Simulation summary

| Crystal | Space group | Case | Theory | Remark | E_f [eV/atom] |
|---|---|---|---|---|---|
| CaMg2AsP | P3m1 | 1 + 1 superlattice | PET-MAD-S 1.6 (machine-learned potential) | - | -1.14 |
| Ga5NP3As | No. 44 | - | MS2 | doubtful: it includes the strain energy of another functional's geometry | -0.30 |
| Ge3SnC4 | Pm | - | PBEsol | - | 0.84 |
| HgPbSe | No. 156 | - | PBEsol | - | -0.24 |
| HfCrSi2C4 | No. 156 | - | r2SCAN | - | -0.03 |
| ordered Cd0.6Hg0.2Zn0.2S0.2Te0.8 | No. 8 | - | MACE-MPA-0 (machine-learned potential) | - | -0.43 |
| PbZn4SSe4 | No. 119 | - | LDA | doubtful: it includes the strain energy of another functional's geometry | -0.55 |
| NbMoNiAl | F-43m | - | PET-OMat-S (machine-learned potential) | - | -0.11 |